Calculated properties

[r²SCAN] ordered PbHf0.5Ti0.5O3 in R3m, #160 (remark: doubtful: it includes the strain energy of another functional's geometry): energy of formation = -2.7 eV per atom